tetragonal Ba₂OSe (P4/nmm, tetragonal); the study of doping limits (r²SCAN, against HSE06's band edges); p-type doping limit above the valence-band top: 0.43 eV; n-type doping limit below the conduction-band bottom: -0.57 eV